Computed values

| Compound | Case | Theory | Remark | Result |
|---|---|---|---|---|
| gaseous PCl3 | name: phosphorus trichloride | PBE0-D3(BJ)//ωB97X-D3(BJ) | not checked against measurements | adiabatic ionization potential 9.60 eV; EA_adiab 1.38 eV; E(neutral) − E(anion) at the anion's equilibrium geometry 3.77 eV |
| OH-terminated amorphous HfO₂ (6.7 OH nm⁻²) | surface O atom (bonded to 2 Hf, and to O of the adsorbate; 2.2 Å below the adsorbate-free surface's top heavy atom) beside adsorbed atomic O, areal coverage of 0.84 per square nanometer | PBEsol ΔSCF on r2SCAN+rVV10 geometries | its lab check passed, but had no case like this; one small patch, and a learned potential made the glass; a bond of the surface opens; less sure, as electrons probably drifted into a level that the hole pulls down | O 1s XPS binding energy referred to the vacuum level of the surface before adsorption and calibrated to a single measured peak 536.44 eV; O 1s binding energy shift relative to the substrate peak 1.93 eV |
| uncovered (110) face of tungsten | W atom (in F5W; bonded to 5 F, and to 2 W of the surface) of the adsorbed product of the step WF6 → WF5* + F*, areal coverage of 0.88 per square nanometer | PBEsol ΔSCF on r2SCAN+rVV10 geometries | its lab check passed, but had no case like this; the product may have lower forms; less sure for a transition metal in a compound | BE(W 4f7/2) relative to the Fermi edge with single-line experimental calibration 32.70 eV; W 4f7/2 binding energy shift relative to the substrate peak 1.31 eV |
| otherwise H-covered 4H-SiC(000-1) with bilayer steps | reaction SiH3* + H* → SiH2* + H2(g) (elimination from an adsorbed fragment; the group's H leaves with the other site's H) at an atom of a step's edge and the lower terrace's nearest (Si-SiH3 and C-H), 2.62 nm² cell | RPBE//r2SCAN+rVV10 | not checked against measurements | reaction energy to the separated products 0.73 eV; reaction energy to the adsorbed products, before desorption 0.74 eV; desorption energy of the gaseous product -0.01 eV |
| gas-phase dissociative ionization e⁻ + Cu(acac)(SMe2) → Cu(SMe2)⁺ + acac + 2 e⁻ | acac: acetylacetonato | r2SCAN-D4//ωB97X-D3(BJ) | not checked against measurements | 0 K thermochemical limit for the reaction 10.09 eV |
| reaction Ru(chd)(CO)2* → Ru(chd)(CO)* + CO* on Ru/Si-terminated CsCl-type RuSi(110) | chd: 1,3-cyclohexadiene | harmonic transition-state theory on RPBE//rev-vdW-DF2 | - | log₁₀ of the forward rate constant kf (s⁻¹) at 200 °C 11.0; log₁₀ of the forward rate constant kf (s⁻¹) at 300 °C 11.2; log₁₀ of the forward rate constant kf (s⁻¹) at 400 °C 11.4; log10 of the reverse rate constant in s⁻¹ at 300 °C, per site at unit coverages 4.8 |
| amorphous In-Ga oxide (In:Ga = 1:2) | O atom (bonded to 3 Ga; to 1 In and 2 Ga without the defect; 2.35 Å from the defect) at an O vacancy holding one H (charge +1; as H on metal; the missing O was bonded to 4 Ga; nearest metals Ga at 1.8 Å, Ga at 2.0 Å, Ga at 2.2 Å, Ga at 2.2 Å and Ga at 3.3 Å) | r2SCAN meta-GGA | not checked against measurements; a learned potential made the glass; without the cell's charged background, about 0.2 eV higher per unit of positive charge; with the core hole its sign may differ | initial-state ΔBE(O 1s) vs. the O mean in the defect-free film 0.19 eV; O 1s BE shift (initial state only, same atom, defective minus pristine) 0.15 eV |
| zinc blende GaAs | Sb on the As site, 1 × 10²⁰ neutral defects per cubic centimeter | PBEsol (partly with r2SCAN force constants) + T-matrix and Boltzmann transport | the same calculation in r2SCAN missed its lab check | average defect scattering rate of 0.5 THz phonons from the force-constant difference alone 0.0019 ns⁻¹; average defect scattering rate of 1 THz phonons from the force-constant difference alone 0.045 ns⁻¹; average defect scattering rate of 1.5 THz phonons from the force-constant difference alone 0.73 ns⁻¹; average defect scattering rate of 2 THz phonons from the force-constant difference alone 11 ns⁻¹; average defect scattering rate of 3 THz phonons from the force-constant difference alone 9.5 ns⁻¹; average defect scattering rate of 4 THz phonons from the force-constant difference alone 0.43 ns⁻¹ |
| hydroxylated wurtzite ZnO(0001) (5.6 bridging OH/nm²) | surface Zn atom (bonded to 3 O, and to N of the adsorbate; 0.7 Å below the adsorbate-free surface's top heavy atom) beside the adsorbed product of the step O-H* + Zr(NMe2)4 → O-Zr(NMe2)3* + HNMe2, areal coverage of 0.92 per square nanometer | r2SCAN on r2SCAN+rVV10 geometries | the slab has an unscreened polarization field; the product may have lower forms | ground-state Bader charge of Zn 1.33 e; QTAIM charge of Zn in the presence of the core hole, including the hole's charge 1.87 e |
| hydroxylated (0001) surface of α-Al₂O₃ at a bridging OH coverage of 15.3 nm⁻² | band of the O-H stretch of OH bonded to two Al (the higher in wavenumber of 2 such; 7 modes per cell), A_cell = 1.4 nm² | GGA-PBEsol | such values missed their lab check in r2SCAN+rVV10 | intensity-weighted band center in the harmonic approximation 3758 cm^-1 |
| HI adsorbed on Si-terminated ZrSi2(021) (axes c < a < b) | - | optB88-vdW//rev-vdW-DF2 | the same calculation in rev-vdW-DF2 missed its lab check | surface binding energy of the adsorbate, Eb (negative if bound) -0.50 eV |
| rutile TiO2 with 1 Zn for Ti and 2 Ta for Ti in 8 formula units | lowest arrangement found, stress-free, space group Immm, the ideal rutile cell's axes a ≤ b | DFT-LDA | the same calculation in r2SCAN+rVV10 missed its lab check; functionals disagree on whether it's polar; undoped rutile TiO2 comes out much too soft | frequency of the soft mode polarized along a 36 cm^-1; wavenumber of the soft transverse optical phonon polarised along b 36 cm^-1; soft-mode frequency along the c axis 102 cm^-1; ratio of the soft-mode dielectric strength to the ionic permittivity along a 0.74; ratio of the soft-mode dielectric strength to the ionic permittivity along b 0.74; proportion of the ionic dielectric response along c arising from the soft phonon 0.40 |